Calculated properties

Crystal & Symmetry & Method & Remark & Mixing energy relative to CsCuCdSe2 and CsCuCdS2 in the Cmme structure [meV per atom] \\
\hline
Cs2Cu2Cd2SeS3 & Cm & LDA & doubtful: the cell and its end members may not have kept one structure & 1.575 \\
Cs2Cu2Cd2Se3S & Cm & r²SCAN+rVV10 & doubtful: the cell and its end members may not have kept one structure & 1.586 \\